Simulation summary

According to r²SCAN, Ta2MnRu [P4/mmm] has an average atomic basin volume of tantalum from Bader analysis of 14.0 Å³, an average atomic basin volume of manganese from Bader analysis of 13.6 Å³ and an average atomic basin volume of ruthenium from Bader analysis of 18.2 Å³. According to r²SCAN, NaMgCl3 [R-3] has an average atomic basin volume of sodium from Bader analysis of 9.3 Å³, an average atomic basin volume of magnesium from Bader analysis of 5.6 Å³ and an average atomic basin volume of chlorine from Bader analysis of 32.8 Å³. At the r²SCAN level, Gd5Y3O12 [I212121] shows an average atomic basin volume of gadolinium from Bader analysis of 15.3 Å³, an average atomic basin volume of yttrium from Bader analysis of 13.0 Å³ and an average atomic basin volume of oxygen from Bader analysis of 16.1 Å³. At the r²SCAN level, Sc3RhGa12 [P4/mmm] shows an average atomic basin volume of scandium from Bader analysis of 11.3 Å³, an average atomic basin volume of rhodium from Bader analysis of 18.0 Å³ and an average atomic basin volume of gallium from Bader analysis of 17.5 Å³. At the r2SCAN+rVV10 level, SiPI [Pca21] shows an average atomic basin volume of silicon from Bader analysis of 9.4 Å³, an average atomic basin volume of phosphorus from Bader analysis of 29.7 Å³ and an average atomic basin volume of iodine from Bader analysis of 46.3 Å³. At the r²SCAN level, Ni5AuSe8 [F-43m] shows an average atomic basin volume of nickel from Bader analysis of 11.5 Å³, an average atomic basin volume of gold from Bader analysis of 24.2 Å³ and an average atomic basin volume of selenium from Bader analysis of 22.5 Å³. According to r²SCAN, iron silicon sulfide [Pnma] has an average atomic basin volume of iron from Bader analysis of 11.1 Å³, an average atomic basin volume of silicon from Bader analysis of 5.9 Å³ and an average atomic basin volume of sulfur from Bader analysis of 24.8 Å³. According to r²SCAN, TbDyCu2O2Se2 [P4mm] has an average atomic basin volume of terbium from Bader analysis of 14.8 Å³, an average atomic basin volume of dysprosium from Bader analysis of 14.4 Å³, an average atomic basin volume of copper from Bader analysis of 13.1 Å³, an average atomic basin volume of oxygen from Bader analysis of 12.1 Å³ and an average atomic basin volume of selenium from Bader analysis of 25.5 Å³.